Calculated properties

Formula; Space group; Case; Method; Result
AlGaN3Sc; Imm2; biaxially strained by -1% in the (001) plane; PBE; "d_max from Ga to its first coordination shell 2.209 Å; strain perpendicular to the (001) plane 0.453 %"
GaIn2N3; Cm; +2.4% [001] uniaxial strain; PBE; "d_max from Ga to its first coordination shell 2.049 Å; strain averaged over the two transverse directions -0.708 %"
AlGaSc2; Cmmm; biaxially strained by +1.6% in the (100) plane; PBE; "d_max from Ga to its first coordination shell 3.195 Å; strain perpendicular to the (100) plane -1.359 %"
In2Ga2SeTe3; Fmm2; -; PBE; d_max from Ga to its first coordination shell 2.687 Å
GaMg10Tl; C2; biaxially strained by -1.5% in the (001) plane; PBE; "d_max from Ga to its first coordination shell 3.156 Å; strain perpendicular to the (001) plane 1.530 %"
Ca5Ga2As6; Pbam; +2.4% biaxial strain in the (100) plane; r²SCAN; "d_max from Ga to its first coordination shell 2.703 Å; strain perpendicular to the (100) plane -0.906 %"
AlAs4Ga3; Cm; biaxially strained by -1.5% in the (010) plane; LDA; "d_max from Ga to its first coordination shell 2.430 Å; strain perpendicular to the (010) plane 1.022 %"
AlBiGaInSb4; Aem2; biaxially strained by -1% in the (100) plane; r²SCAN; "d_max from Ga to its first coordination shell 2.699 Å; strain perpendicular to the (100) plane 1.139 %"
Al5As3GaSb3; Pm; +0.5% [001] uniaxial strain; PBEsol; "d_max from Ga to its first coordination shell 2.621 Å; strain averaged over the two transverse directions -0.108 %"
AlGa2P3; Cmc21; -; PBEsol; d_max from Ga to its first coordination shell 2.364 Å
GaAl3N4; Cm; -1% biaxial strain in the (001) plane; PBEsol; "d_max from Ga to its first coordination shell 1.943 Å; strain perpendicular to the (001) plane 0.710 %"
Al3GaO8Zn2; Cm; -2% [001] uniaxial strain; PBE; "d_max from Ga to its first coordination shell 2.081 Å; strain averaged over the two transverse directions 0.731 %"